DFT results

HfZrS2Te2 in Cm, sheet, 2 layers
functional: HSE06+D3(BJ)
ionization potential (IP): 5.26 eV

monoclinic Cd$_2$SnBr$_6$ in #12, 2D sheet, thickness 1 layer
functional: SOGGA
ionization potential (IP): 6.27 eV

MgSnAt$_4$, 2D sheet
functional: HISS
ionization potential (IP): 5.92 eV

tetragonal CdSn$_4$Se$_5$ in #139, (100) surface, film 8.4 angstroms in thickness
functional: SCAN+rVV10
ionization potential (IP): 4.97 eV

monoclinic K$_2$Li$_2$HfSe$_4$ in #12, (010) surface, film 6.0 angstroms in thickness
functional: N12-SX
ionization potential (IP): 3.50 eV

Sb2SeS2, sheet
functional: DFT (PBEsol)
ionization potential (IP): 5.18 eV

monoclinic GeAsSe in #12, 2D sheet, 3 ML
functional: HSE06+D3
ionization potential (IP): 5.23 eV

rhombohedral boron monoselenide in #166, 2D sheet, 4 ML
functional: HSE06+D3(BJ)
ionization potential (IP): 5.51 eV

Cs2IrCl4Br2 in I4/mmm, (101) surface, 11.9 Å film
functional: DFT (r2SCAN)
ionization potential (IP): 5.76 eV

triclinic Cd$_3$Hg$_2$STe$_4$ in #1, (010) surface, film 4.5 angstroms in thickness
functional: hybrid DFT (HSE06)
ionization potential (IP): 5.81 eV

monoclinic Ag$_2$Zn$_2$TeO$_6$ in #12, (010) surface, film 9.2 angstroms in thickness
functional: mBEEF
ionization potential (IP): 5.37 eV

monoclinic TiSn$_2$Pt$_2$Se$_{10}$ in #12, 2D sheet, thickness 1 layer
functional: HSE06+D3(BJ)
ionization potential (IP): 6.10 eV

trigonal Al$_2$AsSb in #156, (11$\bar{2}$0) surface, film 8.3 angstroms in thickness
functional: DFT-LDA
ionization potential (IP): 5.34 eV

tetragonal MgZn$_2$WN$_4$ in #121, (100) surface, film 9.4 angstroms in thickness
functional: N12
ionization potential (IP): 5.50 eV

LiSnBr3 in Cmc21, sheet, 2 layers
functional: rev-vdW-DF2
ionization potential (IP): 6.61 eV

trigonal YGaN$_2$ in #156, (11$\bar{2}$0) surface, film 3.5 angstroms in thickness
functional: HSEsol
ionization potential (IP): 4.25 eV